Calculated properties

## Al3GaN4 [Amm2]
DFT (LDA) results
largest normal-mode wavenumber at the simulation cell's Brillouin-zone center: 801.3 cm-1
enthalpy of mixing ΔH_mix from the P42/mnm end members GaN and AlN: 5.255 meV/atom

## Ca2TeBr2 [C2/m]
r2SCAN+rVV10 results
largest normal-mode wavenumber at the simulation cell's Brillouin-zone center: 235.2 cm-1

## Cd6Se3Te2S [P31m]
DFT-HSE06 results
largest normal-mode wavenumber at the simulation cell's Brillouin-zone center: 264.4 cm-1
enthalpy of mixing ΔH_mix from the P3m1 end members Cd2SeTe and Cd2SeS: -3.179 meV/atom

## W2S5O [C2/m]
DFT-PBEsol results
largest normal-mode wavenumber at the simulation cell's Brillouin-zone center: 713.2 cm-1

## AlB2As2Sb [P3m1]
PET-OMat-S (machine-learned potential) results
largest normal-mode wavenumber at the simulation cell's Brillouin-zone center: 614.3 cm-1

## VCrNbC3 [C2]
MACE-MPA-0 (machine-learned potential) results
largest normal-mode wavenumber at the simulation cell's Brillouin-zone center: 685.5 cm-1

## Na3EuBi2S6 [C2/m]
DFT-r2SCAN results
remark: doubtful: the cells may be in different spin or electronic states, so their differences needn't come from the stated change
largest normal-mode wavenumber at the simulation cell's Brillouin-zone center: 249.1 cm-1

## Ca2VO3 [Immm], +1.6% [010] uniaxial strain, lateral dimensions fixed
PET-OMat-S (machine-learned potential) results
largest normal-mode wavenumber at the simulation cell's Brillouin-zone center: 464.6 cm-1
strain-induced change in total energy: 2.194 meV/atom
uniaxial stress (+ tensile, − compressive): 3.328 GPa

## NbRu2Mn [Fm-3m]
PET-OMat-S (machine-learned potential) results
largest normal-mode wavenumber at the simulation cell's Brillouin-zone center: 235.3 cm-1

## MgCd2SeSTe [Cm]
DFT-r2SCAN results
largest normal-mode wavenumber at the simulation cell's Brillouin-zone center: 332.1 cm-1
enthalpy of mixing ΔH_mix from the Imm2 end members MgCd2S2Te and MgCd2Se2Te: 1.233 meV/atom

## KRb2YI6 [R-3]
DFT-HSE06 results
largest normal-mode wavenumber at the simulation cell's Brillouin-zone center: 155.9 cm-1
enthalpy of mixing ΔH_mix from the R-3 end members Rb3YI6 and K3YI6: -2.769 meV/atom

## AlSH [P1]
HSE06+D3(BJ) results
largest normal-mode wavenumber at the simulation cell's Brillouin-zone center: 4313 cm-1

## K4Ga3BC4 [Imm2]
DFT-PBEsol results
remark: doubtful: differences from other cells or methods may come from unequal k-meshes, smearings or other settings
largest normal-mode wavenumber at the simulation cell's Brillouin-zone center: 856.7 cm-1

## RhCu4 [C2/m]
PET-OMat-S (machine-learned potential) results
largest normal-mode wavenumber at the simulation cell's Brillouin-zone center: 254.8 cm-1

## MgZr2O5 [Cmcm]
DFT-HSE06 results
largest normal-mode wavenumber at the simulation cell's Brillouin-zone center: 736.5 cm-1

## InAl3P2SbAs [Amm2]
DFT-HSE06 results
largest normal-mode wavenumber at the simulation cell's Brillouin-zone center: 392.8 cm-1
enthalpy of mixing ΔH_mix from the Amm2 end members InAl3P2As2 and InAl3P2Sb2: 31.77 meV/atom

## La2Ti2GeO9 [C2/m]
DFT-HSE06 results
largest normal-mode wavenumber at the simulation cell's Brillouin-zone center: 903.9 cm-1

## MnPtCl6 [R-3]
DFT-PBEsol results
largest normal-mode wavenumber at the simulation cell's Brillouin-zone center: 315.5 cm-1

## Ag2PbCdCl6 [R3]
DFT-r2SCAN results
largest normal-mode wavenumber at the simulation cell's Brillouin-zone center: 245.8 cm-1

## ZrSnO4 [I41/a]
DFT-r2SCAN results
largest normal-mode wavenumber at the simulation cell's Brillouin-zone center: 724.8 cm-1

## CsRb2K3TeS2Se3 [P1]
DFT-HSE06 results
largest normal-mode wavenumber at the simulation cell's Brillouin-zone center: 375.4 cm-1
enthalpy of mixing ΔH_mix from the R3 end members Rb3K3TeS2Se3 and Cs3K3TeS2Se3: 1.618 meV/atom

## zinc-blende AlP [F-43m]
DFT-r2SCAN results
largest normal-mode wavenumber at the simulation cell's Brillouin-zone center: 439.3 cm-1

## WMoS4 [Cm]
HSE06+D3(BJ) results
largest normal-mode wavenumber at the simulation cell's Brillouin-zone center: 486.4 cm-1

## Li2TiO3 [Cmmm]
r2SCAN+D3(BJ)-ATM results
largest normal-mode wavenumber at the simulation cell's Brillouin-zone center: 713.6 cm-1